Simulation summary

Task: estimate the r²SCAN+rVV10 result for w-GaN with 18.8% Ge and 6.25% compensating vacancies on the cation sublattice (0 GPa, one Ga$_{36}$Ge$_9$N$_{48}$ quasirandom supercell, spatially uniform +P to −P switching through P6_3/mmc).
Answer: average displacement of the anions with respect to the cations 1.272 Å and path-averaged dynamical charge of the anion -2.98 e

Q: What does r²SCAN ΔSCF give for an O atom (neighbours Ga at 1.83 Å (which has 4 O), Zn at 1.99 Å (4 O), In at 2.18 Å (6 O)) in amorphous InGaZnO_x (In/Ga/Zn molar ratio 2/2/1) (pristine, quenched model 8) (remark: not checked against measurements; a learned potential made the glass)?
A: The E$_B$(O 1s) − ⟨E$_B$(O 1s, defect-free film)⟩ is -0.67 eV.